Simulation summary

| Crystal | Space group | lab value | Theory | Remark | Result |
|---|---|---|---|---|---|
| Sn6SbTe3S2 | C2/m, monoclinic | - | r2SCAN+rVV10 | - | calculated density 6.25 g/cm^3 |
| CePdTl | P-62m, hexagonal | - | r²SCAN | - | calculated density 10.4 g/cm^3 |
| Cd2InBi5 | Cm, monoclinic | - | r2SCAN+rVV10 | - | calculated density 9.72 g/cm^3 |
| Si2Te3S | Cm | - | r2SCAN+rVV10 | elastically unstable | calculated density 3.96 g/cm^3 |
| Ra2LaCu2CoO7 | Pmmm, orthorhombic | - | r2SCAN+U | - | calculated density 7.82 g/cm^3; formation energy with SOC -2.074 eV per atom |
| GeS | Imm2, orthorhombic | GeS (amorphous): density = 3.31 g/cm³ | r2SCAN+rVV10 | elastically unstable | calculated density 3.64 g/cm^3 |
| Sr2PdIn7 | P-4m2, tetragonal | - | r²SCAN | - | calculated density 6.58 g/cm^3 |
| TiNi14Ga | P4/mmm | - | r²SCAN | - | calculated density 8.94 g/cm^3 |
| Ca3Pd2Sb4 | C2/m | - | r2SCAN+rVV10 | - | calculated density 6.09 g/cm^3 |
| CeCuGe | P63/mmc, hexagonal | - | r²SCAN | - | calculated density 7.22 g/cm^3 |
| Sr2NiPtO6 | Cm, monoclinic | - | r2SCAN+U | - | calculated density 7.13 g/cm^3 |
| Pr3Sn5 | Cmcm, orthorhombic | - | r²SCAN | - | calculated density 7.42 g/cm^3 |
| La3Cu2Sn4 | C2/m | - | r²SCAN | - | calculated density 7.23 g/cm^3 |
| Bi3TeSe6 | P21/m, monoclinic | - | r2SCAN+rVV10 | - | calculated density 6.72 g/cm^3 |
| YGaF6 | C2/m, monoclinic | - | r2SCAN+rVV10 | elastically unstable | calculated density 4.51 g/cm^3 |
| Ba2LaNbO6 | R-3, rhombohedral | - | r²SCAN | - | calculated density 6.18 g/cm^3 |